* Cs2Ti2Sb2O (C2/m): PBEsol+Gutzwiller Gutzwiller mass enhancement m*/m 1.16, γ per f.u. (Gutzwiller) 19.4 mJ/(mol K²), single-axis root-mean-square local moment of the most magnetic atom in the Gutzwiller approximation 1.47 Bohr magnetons